## Ni4Sn12Y (#204)
r2SCAN results
per-atom electron population of the occupied Sn(5p) states: 2.6
centroid of the occupied Sn 5p PDOS (E_F = 0): -3.10 eV

## AlNb5Sb2 (#140)
r2SCAN results
per-atom electron population of the occupied Nb(4d) states: 4.4
centroid of the occupied Nb 4d PDOS (E_F = 0): -2.29 eV
per-atom electron population of the occupied Al(3p) states: 2.3
centroid of the occupied Al 3p PDOS (E_F = 0): -3.09 eV
per-atom electron population of the occupied Sb(5s) states: 1.4
centroid of the occupied Sb 5s PDOS (E_F = 0): -10.84 eV

## C16H10FNOS (#2)
r2SCAN+rVV10 results
per-atom electron population of the occupied C(2p) states: 2.8
occupied C 2p band centre relative to the VBM: -4.55 eV
per-atom electron population of the occupied H(1s) states: 0.7
occupied H 1s band centre relative to the VBM: -5.57 eV
per-atom electron population of the occupied O(2p) states: 4.6
occupied O 2p band centre relative to the VBM: -3.14 eV

## Ag2NSr6 (#14)
r2SCAN results
per-atom electron population of the occupied Ag(4d) states: 9.9
centroid of the occupied Ag 4d PDOS (E_F = 0): -4.96 eV
per-atom electron population of the occupied N(2p) states: 4.9
centroid of the occupied N 2p PDOS (E_F = 0): -2.27 eV

## InGa3N4 (Cm)
r2SCAN results
per-atom electron population of the occupied In(5s) states: 0.7
occupied In 5s band centre relative to the VBM: -6.04 eV
per-atom electron population of the occupied In(5p) states: 1.0
occupied In 5p band centre relative to the VBM: -3.14 eV
per-atom electron population of the occupied Ga(4s) states: 0.8
occupied Ga 4s band centre relative to the VBM: -7.23 eV

## CoIrZr2 (#38)
r2SCAN results
per-atom electron population of the occupied Zr(4d) states: 3.0
centroid of the occupied Zr 4d PDOS (E_F = 0): -2.45 eV
per-atom electron population of the occupied Co(3d) states: 7.9
centroid of the occupied Co 3d PDOS (E_F = 0): -1.76 eV
per-atom electron population of the occupied Ir(5d) states: 8.0
centroid of the occupied Ir 5d PDOS (E_F = 0): -3.23 eV

## IrNi3V (#8)
r2SCAN results
per-atom electron population of the occupied V(3d) states: 3.9
centroid of the occupied V 3d PDOS (E_F = 0): -2.46 eV
per-atom electron population of the occupied Ni(3d) states: 8.8
centroid of the occupied Ni 3d PDOS (E_F = 0): -2.22 eV
per-atom electron population of the occupied Ir(5d) states: 8.0
centroid of the occupied Ir 5d PDOS (E_F = 0): -3.75 eV

## Cl6Cs2KNp (#166)
r2SCAN+U results
per-atom electron population of the occupied Cs(5p) states: 6.0
occupied Cs 5p band centre relative to the VBM: -8.70 eV
per-atom electron population of the occupied K(3p) states: 6.0
occupied K 3p band centre relative to the VBM: -13.13 eV
per-atom electron population of the occupied Np(6d) states: 1.7
per-atom electron population of the occupied Np(5f) states: 4.2

## Na3Mn2CrS6 (C2/m)
r2SCAN results
per-atom electron population of the occupied Mn(3d) states: 5.2
occupied Mn 3d band centre relative to the VBM: -3.29 eV
per-atom electron population of the occupied Cr(3d) states: 4.7
occupied Cr 3d band centre relative to the VBM: -2.34 eV
per-atom electron population of the occupied S(3p) states: 4.9
occupied S 3p band centre relative to the VBM: -2.98 eV

## I8Na6Ni (#225)
r2SCAN+U+rVV10 results
per-atom electron population of the occupied Ni(3d) states: 8.4
occupied Ni 3d band centre relative to the VBM: -3.50 eV
per-atom electron population of the occupied I(5p) states: 5.6
occupied I 5p band centre relative to the VBM: -1.18 eV

## Al2Ti4Zn5 (#10)
r2SCAN results
per-atom electron population of the occupied Ti(3d) states: 3.1
centroid of the occupied Ti 3d PDOS (E_F = 0): -1.43 eV
per-atom electron population of the occupied Zn(3d) states: 9.9
centroid of the occupied Zn 3d PDOS (E_F = 0): -7.34 eV
per-atom electron population of the occupied Al(3p) states: 2.7
centroid of the occupied Al 3p PDOS (E_F = 0): -3.38 eV

## Na2SrPuF8 (I-4m2)
r2SCAN+U results
per-atom electron population of the occupied Pu(6d) states: 1.1
occupied Pu 6d band centre relative to the VBM: -3.56 eV
per-atom electron population of the occupied Pu(5f) states: 4.6
occupied Pu 5f band centre relative to the VBM: -1.08 eV
per-atom electron population of the occupied F(2p) states: 5.6
occupied F 2p band centre relative to the VBM: -2.52 eV

## Cu2NbTi2Zn2 (#12)
r2SCAN results
per-atom electron population of the occupied Ti(3d) states: 3.1
centroid of the occupied Ti 3d PDOS (E_F = 0): -1.66 eV
per-atom electron population of the occupied Nb(4d) states: 4.8
centroid of the occupied Nb 4d PDOS (E_F = 0): -1.78 eV
per-atom electron population of the occupied Cu(3d) states: 9.7
centroid of the occupied Cu 3d PDOS (E_F = 0): -3.54 eV

## Ag2In4Sc3 (#12)
r2SCAN results
per-atom electron population of the occupied Sc(3d) states: 1.9
centroid of the occupied Sc 3d PDOS (E_F = 0): -1.52 eV
per-atom electron population of the occupied Ag(4d) states: 9.7
centroid of the occupied Ag 4d PDOS (E_F = 0): -5.28 eV
per-atom electron population of the occupied In(5s) states: 1.2
centroid of the occupied In 5s PDOS (E_F = 0): -6.13 eV

## Ag6F8Rh (#166)
r2SCAN results
per-atom electron population of the occupied Ag(4d) states: 9.9
centroid of the occupied Ag 4d PDOS (E_F = 0): -2.61 eV
per-atom electron population of the occupied Rh(4d) states: 7.0
centroid of the occupied Rh 4d PDOS (E_F = 0): -2.52 eV
per-atom electron population of the occupied F(2p) states: 5.6
centroid of the occupied F 2p PDOS (E_F = 0): -4.68 eV

## FrGa9Rb2 (#119)
r2SCAN results
per-atom electron population of the occupied Rb(4p) states: 6.0
occupied Rb 4p band centre relative to the VBM: -12.78 eV
per-atom electron population of the occupied Ga(4s) states: 1.1
occupied Ga 4s band centre relative to the VBM: -6.17 eV
per-atom electron population of the occupied Ga(4p) states: 2.2
occupied Ga 4p band centre relative to the VBM: -3.04 eV

## tetragonal Bi2Pd
r2SCAN+rVV10 results
per-atom electron population of the occupied Pd(4d) states: 9.3
centroid of the occupied Pd 4d PDOS (E_F = 0): -3.44 eV
per-atom electron population of the occupied Bi(6s) states: 1.9
centroid of the occupied Bi 6s PDOS (E_F = 0): -11.10 eV
per-atom electron population of the occupied Bi(6p) states: 3.1
centroid of the occupied Bi 6p PDOS (E_F = 0): -3.45 eV

## A15 Ti3Ir (Pm-3n)
r2SCAN results
per-atom electron population of the occupied Ti(3d) states: 2.9
centroid of the occupied Ti 3d PDOS (E_F = 0): -1.42 eV
per-atom electron population of the occupied Ir(5d) states: 7.9
centroid of the occupied Ir 5d PDOS (E_F = 0): -3.12 eV

## Ca2Pt4Sn3Zn (#115)
r2SCAN results
per-atom electron population of the occupied Sn(5p) states: 3.1
centroid of the occupied Sn 5p PDOS (E_F = 0): -3.52 eV

## B5NaO9Sr (#14)
r2SCAN results
per-atom electron population of the occupied B(2p) states: 1.1
occupied B 2p band centre relative to the VBM: -4.91 eV
per-atom electron population of the occupied O(2p) states: 5.0
occupied O 2p band centre relative to the VBM: -2.84 eV

## FeNbPt6 (#123)
r2SCAN results
per-atom electron population of the occupied Nb(4d) states: 4.1
centroid of the occupied Nb 4d PDOS (E_F = 0): -4.12 eV
per-atom electron population of the occupied Fe(3d) states: 6.4
centroid of the occupied Fe 3d PDOS (E_F = 0): -4.25 eV
per-atom electron population of the occupied Pt(5d) states: 9.0
centroid of the occupied Pt 5d PDOS (E_F = 0): -3.94 eV

## C17H17N3O4 (#1)
r2SCAN+rVV10 results
per-atom electron population of the occupied C(2p) states: 2.7
occupied C 2p band centre relative to the VBM: -5.01 eV
per-atom electron population of the occupied H(1s) states: 0.6
occupied H 1s band centre relative to the VBM: -6.28 eV
per-atom electron population of the occupied O(2p) states: 4.6
occupied O 2p band centre relative to the VBM: -3.73 eV

## Ag2LaMg (#166)
r2SCAN results
per-atom electron population of the occupied La(5d) states: 2.6
centroid of the occupied La 5d PDOS (E_F = 0): -1.79 eV
per-atom electron population of the occupied La(4f) states: 0.1
centroid of the occupied La 4f PDOS (E_F = 0): -2.00 eV
per-atom electron population of the occupied Ag(4d) states: 9.8
centroid of the occupied Ag 4d PDOS (E_F = 0): -5.17 eV

## B2O12Pb6W (#63)
r2SCAN+rVV10 results
per-atom electron population of the occupied B(2p) states: 1.0
occupied B 2p band centre relative to the VBM: -5.13 eV
per-atom electron population of the occupied O(2p) states: 4.9
occupied O 2p band centre relative to the VBM: -3.33 eV